Simulation summary

At the DFT-HSE06 level, AgLuTe2 (space group P3m1) shows a calculated smallest valence-to-conduction band separation at the same k-point of 2.43 eV, a calculated density of 7.13 g/cc and a decomposition energy (negative if stable) of 11 meV/atom. In the lab, AgLuTe2 (P3m1) shows a density of 8.06 g/cm³ (trigonal, CuScS2 type, X-ray).